DFT results

formula  system  method  remark  result
N2H4(ads) on CH2CHCH2-precovered Mo(110) with a CH2CHCH2 areal density of 2.7 × 10^14 cm⁻²  1.12 nm² cell  r2SCAN+rVV10//rev-vdW-DF2  the same calculation in rev-vdW-DF2 missed its lab check on clean surfaces  adsorption energy (negative if bound) -1.17 eV; change in adsorption energy from the clean surface (positive if weaker) 0.70 eV
Pd(acac)2 adsorbed on α-cristobalite SiO2(101) with 4.9 single silanols per nm²  coverage 0.61 per nm², intact  HSE06-D3//r2SCAN+rVV10  the same calculation in r2SCAN+rVV10 missed its lab check  adsorption energy (negative if bound) -1.67 eV
SiHCl3 adsorbed on the clean, buckled-dimer Si(100)-p(2×2) surface  coverage 0.85 per nm², intact  rev-vdW-DF2//r2SCAN+rVV10  the same calculation in r2SCAN+rVV10 missed its lab check; at best metastable, as a reacted form is lower in r2SCAN+rVV10  adsorption energy (negative if bound) -0.43 eV
MoF6/hydroxylated m-HfO2(-111), OH density 2.3 nm⁻² terminal and 2.3 nm⁻² bridging  coverage 0.76 per nm², intact  ωB97M-V//r2SCAN+rVV10  not checked against measurements; partly dissociated, with a bond stretched by over 18%  adsorption energy (negative if bound) -2.71 eV
Me2AlCl on bare Cu(111)  coverage 1.14 per nm², intact  RPA@PBEsol//r2SCAN+rVV10  not checked against measurements; counts from the monomer, though the vapour can be largely dimers  adsorption energy (negative if bound) -0.76 eV
SiCl4 adsorbed on a clean amorphous Al2O3 surface  coverage 0.90 per nm², intact  rev-vdW-DF2//r2SCAN+rVV10  not checked against measurements; one small patch, and a learned potential made the glass; at best metastable, as a reacted form is lower in r2SCAN+rVV10  adsorption energy (negative if bound) -0.56 eV
Hf(NMe2)4 adsorbed on fluorinated β-Ga2O3(010), with 2.9 terminal F and 8.7 bridging F per nm²  coverage 0.73 per nm², intact  RPBE-D3//r2SCAN+rVV10  not checked against measurements; the surface is metastable, as it has a lower form; a bond of the surface opens  adsorption energy (negative if bound) -3.06 eV
2,2,6,6-tetramethyl-3,5-heptanedione (enol) adsorbed on amorphous Si3N4 with 4.3 NH2 and 4.3 NH per nm²  coverage 0.43 per nm², intact  HSE06-D3//r2SCAN+rVV10  not checked against measurements; one small patch, and a learned potential made the glass; the surface is metastable, as it has a lower form; at best metastable, as a reacted form is lower in r2SCAN+rVV10  adsorption energy (negative if bound) -0.91 eV
Al(CH3)3* on Ru(10-15)  -  RPBE//rev-vdW-DF2  the same calculation in rev-vdW-DF2 missed its lab check; some starts fell apart, so it may be short-lived  adsorption energy (negative if bound) -1.54 eV; formation energy (against Al(s), CH4(g) and H2(g)) 0.57 eV
SiF2 adsorbate on a hydroxylated TiO2(001) anatase surface with a terminal OH coverage of 4.7 per nm²  coverage 0.78 per nm², intact  RPBE-D3//r2SCAN+rVV10  not checked against measurements; the gap nearly closes, so it's sensitive to the cell and method; the real surface's reconstruction is left out; a bond of the surface opens  adsorption energy (negative if bound) -1.93 eV
PH3 on the Co/Si-terminated (100) surface of CoSi  -  r2SCAN+rVV10//rev-vdW-DF2  the same calculation in rev-vdW-DF2 missed its lab check; the slab's lower magnetic state isn't used  adsorption energy (negative if bound) -1.85 eV
H2 adsorbed on bare TiN(100)  coverage 0.86 per nm², intact  r2SCAN+rVV10  this method missed its lab check  adsorption energy (negative if bound) -0.17 eV